DFT results

B3LYP-D4/C-PCM run on first transition state in the aqueous cleavage of the Si-O bond of SiH2(SiH3)-OH (a cluster model of silicon) by HF2⁻, 3 further explicit waters, etchant at 1 mol/L, associative path; at this point: Si-F forms finished: Si-O bond distance (bond to the leaving group) = 1.693 Å, imag. freq. (abs. value) = 72 cm⁻¹, r(Si–F, forming) = 2.411 Å, bond angle between the attacking and departing groups = 80 deg
B3LYP-D4/C-PCM run on second transition state in the aqueous cleavage of the Si-O bond of SiF3-OGe(OH)3 (a cluster model of SiGe's oxide) by HF2⁻, 3 further explicit waters, etchant at 1 mol/L, associative path; at this point: Si-F forms and 4 H transfers finished: Si-O bond distance (bond to the leaving group) = 1.716 Å, imag. freq. (abs. value) = 72 cm⁻¹, r(Si–F, forming) = 2.293 Å, bond angle between the attacking and departing groups = 84 deg